O2 adsorbed on bare Ni(111), coverage 1.20 per nm², intact
functional: vdW-DF2
remark: at best metastable, as a reacted form is lower in r2SCAN+rVV10
shortest interfacial O-Ni bond, adsorbate O to substrate Ni: 1.84 angstrom